Computed values

- orthorhombic Mg5ZnN4 [Pmmn]: r2SCAN meta-GGA electron density of states mass 0.19 m_e, effective density of conduction states at 300 K 2.1e+18 per cm³, distance to the next conduction band 1.25 eV, hole mass 1.2 m_e, hole density of states mass 3.1 m_e, effective density of valence states at 300 K 1.4e+20 per cm³